Computed values

F-43m ZnS (110)/Fd-3m C (110) junction by r2SCAN+rVV10 => shortest interfacial contact distance 1.82 Å
Fm-3m Au(110) on P-3m1 MgI2(0001) by r2SCAN+rVV10 => shortest interfacial contact distance 3.07 Å, dipole-induced potential shift at the interface 1.15 eV
P63/mmc Ru (10-11)/Fd-3m C (100) junction by r2SCAN+rVV10 => shortest interfacial contact distance 1.95 Å, dipole-induced potential shift at the interface -0.510 eV
Fm-3m NiSi2 (111)/Fm-3m Li2O (111) junction by r2SCAN+rVV10 => shortest interfacial contact distance 1.71 Å, dipole-induced potential shift at the interface 3.52 eV
P63/mmc La (0001)/P-3m1 MgCl2 (0001) junction by r2SCAN+rVV10 => shortest interfacial contact distance 3.42 Å, dipole-induced potential shift at the interface 1.17 eV
Fm-3m Rh(100) on Pmc21 AlGaN2(010) [wurtzite (10-10)] by r2SCAN+rVV10 => shortest interfacial contact distance 2.08 Å, dipole-induced potential shift at the interface 0.317 eV
P213 RhSi(100) on P42/mnm SnO2(100), fit 3 by r2SCAN+rVV10 => shortest interfacial contact distance 1.65 Å, dipole-induced potential shift at the interface -1.55 eV
P6/mmm LaZn5(0001) on F-43m InSb(111)A by r2SCAN+rVV10 => shortest interfacial contact distance 2.73 Å, dipole-induced potential shift at the interface 0.193 eV